Within r2SCAN + SOC, V3Au2 [I4/mmm] is found to have an Au orbital moment for magnetization along [1 −1 0] of 0.001 μ_B and an Au orbital moment for magnetization along [110] of 0.006 μ_B.